{"formula": "W2GdRbO8", "sg": "C2/c", "xc": "r²SCAN+U+rVV10", "formation energy from the elements [eV/atom]": -2.7}
{"formula": "Rh3Mg", "sg": "Imm2", "xc": "r²SCAN", "formation energy from the elements [eV/atom]": -0.3}
{"formula": "GaInCuAgTe4", "sg": "I-4", "xc": "HSE06+D3", "formation energy from the elements [eV/atom]": -0.3}
{"formula": "Mg7Sr2", "sg": "R-3m", "xc": "r²SCAN", "formation energy from the elements [eV/atom]": -0.1}
{"formula": "GaMg2AgSe4", "sg": "Pmn21", "xc": "HSE06", "formation energy from the elements [eV/atom]": -1.0}
{"formula": "GdBaO2", "sg": "R-3m", "xc": "BEEF-vdW", "formation energy from the elements [eV/atom]": -2.8}
{"formula": "CsAsBr4", "sg": "C2/m", "xc": "r²SCAN+rVV10", "formation energy from the elements [eV/atom]": -1.0}
{"formula": "FeNi8", "sg": "I4/mmm", "xc": "r²SCAN", "formation energy from the elements [eV/atom]": -0.1}
{"formula": "In15BiPb8O40", "sg": "Cm", "xc": "r²SCAN", "formation energy from the elements [eV/atom]": -1.4}
{"formula": "AlZnON", "sg": "Pmn21", "xc": "r²SCAN", "formation energy from the elements [eV/atom]": -1.7}
{"formula": "PbSrO2", "sg": "Pmmn", "xc": "r²SCAN+rVV10", "formation energy from the elements [eV/atom]": -2.0}
{"formula": "AlBeB", "sg": "F-43m", "xc": "r²SCAN", "formation energy from the elements [eV/atom]": -0.1}
{"formula": "SnCa2Ge2", "sg": "P4/mbm", "xc": "r²SCAN", "formation energy from the elements [eV/atom]": -0.6}
{"formula": "ε-Cu3Sb", "sg": "Pmmn", "experimental value": "Cu3Sb (phase not stated): formation enthalpy -2.5 kcal/mol (298 K)", "xc": "r²SCAN", "formation energy from the elements [eV/atom]": 0.1}
{"formula": "β-ThSiO4", "experimental value": "formation enthalpy -2110.8 kJ/mol (huttonite, 298.15 K)", "xc": "HSE06", "formation energy from the elements [eV/atom]": -3.5}
{"formula": "CoFe14Mn", "sg": "Cmmm", "xc": "r²SCAN", "formation energy from the elements [eV/atom]": 0.0}
{"formula": "W2Mo5", "sg": "R-3m", "xc": "r²SCAN", "formation energy from the elements [eV/atom]": 0.0}
{"formula": "CrTeSe", "sg": "P3m1", "xc": "r²SCAN+rVV10", "formation energy from the elements [eV/atom]": -0.5}
{"formula": "Na12Co4TeO28C4P3", "sg": "P1", "xc": "r²SCAN+U", "formation energy from the elements [eV/atom]": -2.0}
{"formula": "CuBa4", "sg": "Cmce", "xc": "r²SCAN+rVV10", "formation energy from the elements [eV/atom]": 0.0}
{"formula": "Mo4Ti3Cu24AgSe32", "sg": "I-42m", "xc": "r²SCAN", "formation energy from the elements [eV/atom]": -0.5}
{"formula": "TmIrO4", "sg": "P2/c", "xc": "r²SCAN", "formation energy from the elements [eV/atom]": -2.1}
{"formula": "hexagonal Y2O2S", "sg": "P-3m1", "xc": "r²SCAN", "formation energy from the elements [eV/atom]": -3.5}
{"formula": "WRh31", "sg": "Pm-3m", "xc": "r²SCAN", "formation energy from the elements [eV/atom]": 0.0}
{"formula": "body-centered cubic La", "xc": "r²SCAN", "formation energy from the elements [eV/atom]": 0.1}
{"formula": "Be7Cd24CaO32", "sg": "Cm", "xc": "HSE06", "formation energy from the elements [eV/atom]": -1.4}
{"formula": "Be15CaSi16As32", "sg": "I-4", "xc": "r²SCANh", "formation energy from the elements [eV/atom]": -0.3}
{"formula": "K2SiAs2", "sg": "Ibam", "xc": "r²SCAN+rVV10", "formation energy from the elements [eV/atom]": -0.6}
{"formula": "AlIr4", "sg": "I4/m", "xc": "r²SCAN", "formation energy from the elements [eV/atom]": -0.3}
{"formula": "NdBO3", "sg": "P-1", "xc": "r²SCAN+rVV10", "formation energy from the elements [eV/atom]": -3.3}
{"formula": "K3CrO8", "sg": "I-42m", "xc": "HSE06", "formation energy from the elements [eV/atom]": -1.1}
{"formula": "hcp Co", "experimental value": "Co (β, fcc, Fm-3m): formation enthalpy 0.11 kcal/mol (298 K, relative to hexagonal α-Co)", "xc": "r²SCAN", "formation energy from the elements [eV/atom]": 0.0}